Simulation summary

According to DFT-PBE, YSc2N3 [P-3m1] has a mean atomic volume of 12.5 A^3/atom.
According to DFT-PBE, monoclinic gallium(III) selenide (-1.5% biaxial strain in the (100) plane) has a maximum distance from Se to its first-shell neighbors of 2.509 angstrom and an out-of-plane strain ε<sub>⊥</sub> for the (100) orientation of 0.554 %.